Crystal & Space group & System & Functional & Energy relative to the unstrained cell [meV/atom] & Uniaxial stress, positive in tension [GPa] \\
\hline
CdPbSeTe & R3m & uniaxial strain ε = +0.8% along [0001] & AM05 & 0.245 & 0.366 \\